Simulation summary

c-C(CH2CH3)CH2CH2CH2CH2/Rh(111) | optB88-vdW//rev-vdW-DF2 (remark: the same calculation in rev-vdW-DF2 missed its lab check) | formation energy (reference species: CH4(g), H2(g)) 4.41 eV
amorphous HfO2 bearing 6.7 OH groups per square nanometer, C atom (bonded to 3 H and Si; one of 3 alike) of intact adsorbed SiMe3Cl, θ = 0.84 nm⁻² | r2SCAN ΔSCF on r2SCAN+rVV10 geometries (remark: not checked against measurements; one small patch, and a learned potential made the glass) | C 1s XPS chemical shift vs. C bonded to 3 H and one Si in gas-phase TMCS -0.95 eV | initial-state part of the C 1s shift (relative to C bonded to 3 H and Si in gaseous SiMe3Cl) 0.09 eV | final-state (screening) part of the C 1s shift (relative to C bonded to 3 H and Si in gaseous SiMe3Cl) -1.04 eV
bare Ru(0001) versus AlN(0001), with NH2 on three in four of the top Al atoms and NH3 on the rest, initial uptake of bis(acetylacetonato)dicarbonylruthenium with no inhibitor, precursor at 10 Pa | transition-state theory on r2SCAN+rVV10 (no better than guessing on published processes) (remark: this method missed its lab check on sticking probabilities; first steps on ideal surfaces, not a film's selectivity; this approach missed its lab check on selectivity; uptake on AlN may be too high; uptake on Ru(0001) may be too high) | log10 of the uptake selectivity for Ru(0001) over AlN (ratio of rates) at 150 °C 13.3 | log10 of the uptake selectivity for Ru(0001) over AlN (ratio of rates) at 250 °C 11.4 | log10 of the uptake selectivity for Ru(0001) over AlN (ratio of rates) at 350 °C 10.4
MgAl2O4 spinel in Fd-3m, Mo on Al's site | r²SCAN (remark: the spin is unsure) | m_loc(Mo), q = +1, PAW-sphere projection 1.72 μ_B | m_loc(Mo), q = 0, PAW-sphere projection 2.54 μ_B | m_loc(Mo), q = -1, PAW-sphere projection 1.71 μ_B
(101)-oriented α-cristobalite SiO2 with 4.9 single surface silanol groups per square nanometer, etch step (*O)SnF3 + HF(g) + H2O(g) → *OH + H2O(g) + SnF4(g) (HF breaking the last Sn-O back bond, with H2O as the proton's relay; once the site has reacted with 2 HF; Sn in place of the reacting Si atom; the site also has a dative bond to *OH), 1.63 nm² supercell | HSE06-D3(BJ)//r2SCAN+rVV10 (remark: not checked against measurements; other bonds change too) | relative energy of the separated products (separated reactants = 0) 1.11 eV | energy change on forming the adsorbed products from the separated reactants -1.01 eV
step Ni(CH3NC(CH3)NCH2)* → Ni* + CH3NC(CH3)NCH2* on the (111) face of NiSi, Ni/Si-terminated | optB88-vdW//rev-vdW-DF2 (remark: this method puts whole depositions too far uphill) | surface reaction energy ΔE, each adsorbate in its own cell 0.23 eV
nucleophilic cleavage by F⁻ of the Si–N bond in the Si(NH2)3-NH2 cluster model of Si3N4 in aqueous media, associative pathway, 3 additional explicit waters, etchant concentration 1 mol/L | DLPNO-CCSD(T)/CBS//B3LYP-D4 plus ωB97M-V/SMD solvation (remark: this method missed its lab check) | Gibbs free energy of association of the separated reactants into the reactant complex at 25 °C 28.2 kJ mol⁻¹ | ΔG‡(TS1) vs. separated reactants (Si–F formation, 25 °C) 80.3 kJ mol⁻¹ | free-energy difference at 25 °C (first intermediate, an adduct, minus separated reactants) 56.0 kJ mol⁻¹ | TS2 free energy referenced to the free reactants (H-transfer step, T = 25 °C) 60.0 kJ mol⁻¹ | free energy of intermediate 2 (an adduct) with respect to the isolated reactants at 25 °C 40.2 kJ mol⁻¹ | Gibbs free energy of TS3 (Si-N bond cleavage) relative to the separated reactants at 25 °C 66.1 kJ mol⁻¹
reaction 2 TiSi(s) + SiH2I2(g) → 3/2 TiSi2(s) + 1/2 TiI4(g) + H2(g) | optB88-vdW//rev-vdW-DF2 (remark: this method missed its lab check, putting depositions too far uphill) | electronic energy of reaction -0.37 eV | reaction Gibbs energy at 200 °C with all gaseous species at partial pressures of 1 bar -0.61 eV | reaction Gibbs energy at 300 °C with all gaseous species at partial pressures of 1 bar -0.66 eV | reaction Gibbs energy at 400 °C with all gaseous species at partial pressures of 1 bar -0.70 eV
CHCHCCHO adsorbed on Ru(10-15) | rev-vdW-DF2 | shortest C–Ru bond length between adsorbate and surface 2.07 angstrom | shortest O–Ru bond length between adsorbate and surface 2.08 angstrom | adsorbate C–H bond length 1.10 angstrom | largest C-C bond length inside the adsorbate 1.45 angstrom | adsorbate C–O bond length 1.35 angstrom
NCO⁻ formation from MgCl(NCO) by gas-phase DEA with loss of neutral MgCl | CCSD(T)//ωB97X-D3(BJ) (remark: not checked against measurements) | 0 K thermochemical threshold energy 1.21 eV
layered h-AlN (constrained flat) with 50% Sc on the cation sublattice and the dopants successively filling adjacent c-planes, variable-cell relaxation to zero stress, Al24Sc24N48 supercell | HSE06 on r2SCAN+rVV10 geometries (remark: not checked against measurements) | VBM relative to wurtzite, aligned at the anions 0.93 eV | LUMO level relative to the wurtzite phase's LUMO, aligned at the anions -0.41 eV
HCl* → Cl* + H* on C-precovered Mo(110) (5.3 C/nm²), 1.12 nm² surface supercell | optB88-vdW//rev-vdW-DF2 (remark: not checked against measurements; an adsorbed state may be short-lived; the surface itself rearranges; the layer rearranges into a lower form than its reference; the layer has a lower arrangement that the search missed) | surface reaction energy ΔE, each adsorbate in its own cell -2.60 eV
amorphous In-Ga oxide (In:Ga = 1:1), O atom (bonded to 3 Ga; 2.82 Å from the defect) at an O vacancy holding two H (charge 0; as two H on metals; the missing O was bonded to 2 In and 1 Ga; nearest metals Ga at 1.9 Å, In at 2.1 Å, In at 2.2 Å, Ga at 3.6 Å and In at 3.7 Å) | HSE06 on r2SCAN geometries (remark: such values missed their lab check; a learned potential made the glass) | ¹⁷O C_Q 6.57 MHz
indium-doped SiGe (F-43m) with a dopant concentration of 3.7×10²⁰ atoms/cm³ (1.56% of the germanium replaced), ordered alloy, neutral dopants in a periodic supercell, undoped r2SCAN lattice parameters, without SOC | LAK on r2SCAN geometries (remark: not checked against measurements) | depth of the Fermi level below the VBM 0.176 eV | height of the conduction-band minimum (CBM) above the Fermi energy 1.199 eV
HfZrO4 in P-1, In-on-Hf substitution, chemically ordered alloy, elemental reservoirs (Δμi = 0 for all species) | r2SCAN with HSE06 band edges (remark: not checked against measurements) | formation energy with the Fermi level at midgap 6.43 eV | stable charge state q at midgap EF -1 e
step from cyclo[C(CHCH2)CHCHCHCH]* and O* (initial state) to cyclo[C(CHCH)CHCHCHCH]* and OH* (final state) on the Ir(111) facet | harmonic transition-state theory on rev-vdW-DF2 (remark: this method missed its lab check on barriers) | common logarithm of the rate constant of the forward reaction in s⁻¹ per site, at 200 °C and unit coverages -1.6 | common logarithm of the rate constant of the forward reaction in s⁻¹ per site, at 300 °C and unit coverages 1.0 | common logarithm of the rate constant of the forward reaction in s⁻¹ per site, at 400 °C and unit coverages 2.9 | log10 of the reverse rate constant in s⁻¹ at 300 °C, per site at unit coverages 3.4